{"formula": "amorphous HfO2 with 6.7 OH per nm², then modified (OH replaced by Cl: 1.7 per nm²)", "case": "recoil ejection of HfCl from the surface, kick along the outward normal to the group HfCl as a whole with ligands that it shared with its neighbours, which has 6 Hf-O and 1 Cl-Hf bonds to the surface and whose Hf lies 3.57 Å below the highest atom, 1.19 nm² cell at 0 K, one trajectory after a recoil of 13.71 eV, the departing fragment being the kicked atoms with any ligands that hung on them, less any that have broken away", "xc": "r²SCAN molecular dynamics", "remark": "may be off, as the trajectory didn't conserve energy well; a learned potential made the glass", "rise of the leaving fragment at t = 190.18 fs [angstrom]": 3.51, "rise of the leaving fragment at t = 238.18 fs [angstrom]": 4.01, "rise of the leaving fragment at t = 293.65 fs [angstrom]": 4.51, "rise of the leaving fragment at t = 350.63 fs [angstrom]": 5.00, "rise of the leaving fragment at t = 409.58 fs [angstrom]": 5.51}
{"formula": "hydroxylated anatase TiO2(001), with 4.7 terminal OH per nm²", "case": "recoil ejection of Ti(OH) from the surface, kick along the outward normal to the group Ti(OH) as a whole, which has 4 Ti-O bonds to the surface and whose Ti lies 2.25 Å below the highest atom, 1.28 nm² cell at 0 K, one trajectory after a recoil of 16.73 eV, the departing fragment being the kicked atoms with any ligands that hung on them, less any that have broken away", "xc": "r²SCAN molecular dynamics", "rise of the leaving fragment at t = 89.22 fs [angstrom]": 3.52, "rise of the leaving fragment at t = 107.56 fs [angstrom]": 4.01, "rise of the leaving fragment at t = 124.94 fs [angstrom]": 4.51}
{"formula": "clean Al(111) + 1.2 Br/nm²", "case": "recoil ejection of Br from the surface, kick along the outward normal to the Br atom, which has 1 Br-Al bond to the surface and is outermost, 0.83 nm² cell at 0 K, one trajectory after a recoil of 3.66 eV, the departing fragment being the kicked atoms with any ligands that hung on them, less any that have broken away", "xc": "r²SCAN molecular dynamics", "rise of the leaving fragment at t = 17.5 fs [angstrom]": 0.50, "rise of the leaving fragment at t = 38.52 fs [angstrom]": 1.04, "rise of the leaving fragment at t = 61.86 fs [angstrom]": 1.53, "rise of the leaving fragment at t = 94.65 fs [angstrom]": 2.03, "rise of the leaving fragment at t = 147.63 fs [angstrom]": 2.50, "rise of the leaving fragment at t = 178.79 fs [angstrom]": 3.00}